hybrid DFT (HSE06) predicts that KRb3Ag2Sb2 [Pm] (remark: doubtful: it includes the strain energy of another functional's geometry) has a Rb2AgSb–K2AgSb mixing energy (Cmcm endmembers as reference) of 2.518 meV per atom.